Computed values

r2SCAN gives a lithium-on-vanadium substitution (Li<sub>V</sub>) in scheelite-type yttrium vanadate (sublattice concentration 1/8) a substitution energy of 10.5 eV. PBEsol predicts that La4Sc (I4/mmm) has an energy of formation of 0.0 eV/atom.